DFT results

With HSE06+D3(BJ), we obtain for SnPtS2Te2 in P3m1, No. 156 a volume of 23.3 Å³/atom.
With r²SCAN, we obtain for the niobium nitride Nb4N5 in I4/m, No. 87 ((001)-plane biaxial strain: +1.6%, cell clamped out of plane) a lowest optical phonon at the zone centre (negative if imaginary) of 98.93 cm⁻¹.
Calculations on intermetallic MoPd3 in Pmmn, No. 59 with SevenNet-0 (machine-learned potential) yield a shear modulus (Hill average) of 38.37 GPa, a Young's modulus (Hill average) of 107.8 GPa, a Poisson's ratio (Hill average) of 0.405, a longitudinal speed of sound in a polycrystal of 4.621 km/s, a transverse speed of sound in a polycrystal of 1.846 km/s and an elastic Debye temperature of 250.7 K.
With r²SCAN, we obtain for Ti4ZrS5Se5 in P3m1, No. 156 (remark: doubtful: it includes the strain energy of another functional's geometry) an energy of formation of -1.45 eV/atom.